Within GGA-PBEsol, Ni at the Σ27 (115)[1-10] symmetric tilt grain boundary in fcc Cu (one solute atom per 1.00 nm²) (remark: the same calculation in r2SCAN missed its lab check) is found to have a segregation energy at the preferred site with respect to the substitutional position in bulk Cu (negative = exothermic) of -0.02 eV.